HSE06 on r²SCAN geometries predicts that a Ga atom (bonded to 4 O; 3.94 Å from the defect) at an O vacancy holding one H (charge -1; as H on metal; the missing O was bonded to 2 In and 2 Zn; nearest metals Zn at 2.0 Å, Zn at 2.1 Å, In at 2.1 Å, In at 2.3 Å and In at 3.7 Å) in amorphous InGaZnO_x (In/Ga/Zn molar ratio 5/1/6) (remark: such values missed their lab check; a learned potential made the glass; metals trap two of the electrons, and in HSE06 such forms are almost never as stable as charge +1; includes a lasting rearrangement of the glass) has a quadrupole coupling C_Q of ⁷¹Ga of 13.7 MHz.
r²SCAN gives a Ga atom (bonded to 5 O; 3.08 Å from the defect) at an O vacancy holding one H (charge -1; as H on metal; the missing O was bonded to 2 In and 1 Zn; nearest metals In at 1.4 Å, In at 2.4 Å, Zn at 2.6 Å, Ga at 3.1 Å and In at 3.7 Å) in amorphous InGaZnO4 of low density (4.75 g/cm³) (remark: such values missed their lab check; a learned potential made the glass; metals trap two of the electrons, and in HSE06 such forms are almost never as stable as charge +1) a quadrupole coupling C_Q of ⁷¹Ga of -16.8 MHz and a field-gradient asymmetry η of 0.62.
LAK on r²SCAN geometries predicts that a Ga atom (bonded to 5 O; 3.04 Å from the defect) at an O vacancy holding two H (charge +2; as one H on metal and a hydroxyl; the missing O was bonded to 4 In; nearest metals In at 2.1 Å, In at 2.2 Å, In at 2.3 Å, In at 2.6 Å and In at 3.6 Å) in amorphous In-Ga oxide (In:Ga = 2:1) (remark: such values missed their lab check; a learned potential made the glass) has a quadrupole coupling C_Q of ⁷¹Ga of 13.4 MHz.
r²SCAN predicts that a Ga atom (bonded to 4 O; 3.84 Å from the defect) at an O vacancy holding one H (charge -1; as H on metal; the missing O was bonded to 3 Ga; nearest metals Ga at 1.8 Å, Ga at 1.9 Å, Ga at 2.4 Å, Ga at 3.3 Å and Ga at 3.6 Å) in amorphous form of Ga2O3 (remark: such values missed their lab check; a learned potential made the glass; metals trap two of the electrons, and in HSE06 such forms are almost never as stable as charge +1) has a quadrupole coupling C_Q of ⁷¹Ga of 9.4 MHz and a field-gradient asymmetry η of 0.66.
HSE06 on r²SCAN geometries predicts that a Ga atom (bonded to 5 O; 3.96 Å from the defect) at an O vacancy holding two H (charge +2; as one H on metal and a hydroxyl; the missing O was bonded to 4 Ga; nearest metals Ga at 1.8 Å, Ga at 2.0 Å, Ga at 2.2 Å, Ga at 2.2 Å and Ga at 3.3 Å) in amorphous In-Ga oxide (In:Ga = 1:2) (remark: such values missed their lab check; a learned potential made the glass; the sign means little, as η is near 1) has a quadrupole coupling C_Q of ⁷¹Ga of 23.5 MHz.
HSE06 on r²SCAN geometries predicts that a Ga atom (bonded to 4 O at 1.81 to 1.88 Å) in amorphous Ga-Zn mixed oxide with a molar Ga-to-Zn ratio of 5:1 (quenched structure 2, no defects) (remark: such values missed their lab check; a learned potential made the glass) has a quadrupole coupling C_Q of ⁷¹Ga of -17.2 MHz.
HSE06 on r²SCAN geometries gives a Ga atom (bonded to 4 O; 3.10 Å from the defect) at interstitial H (charge +1; as a hydroxyl; nearest metals Ga at 2.4 Å, In at 2.6 Å, In at 2.6 Å, Zn at 2.7 Å and Zn at 2.9 Å) in amorphous InGaZnO_x (In/Ga/Zn molar ratio 1/3/6) (remark: such values missed their lab check; a learned potential made the glass) a quadrupole coupling C_Q of ⁷¹Ga of 20.5 MHz.
r²SCAN gives a Ga atom (neighbours O at 1.85, 1.89, 1.91 and 2.03 Å; H at 1.67 Å; nearest metal Ga at 2.79 Å; 1.67 Å from the defect) at an O vacancy holding one H (charge -1; as H on metal; the missing O was bonded to 2 In and 2 Ga; nearest metals Ga at 2.0 Å, In at 2.1 Å, In at 2.2 Å, Ga at 2.2 Å and In at 3.5 Å) in amorphous In-Ga-Zn oxide (In:Ga:Zn = 3:2:1) (remark: such values missed their lab check; a learned potential made the glass; metals trap two of the electrons, and in HSE06 such forms are almost never as stable as charge +1) a quadrupole coupling C_Q of ⁷¹Ga of 10.3 MHz and a field-gradient asymmetry η of 0.68.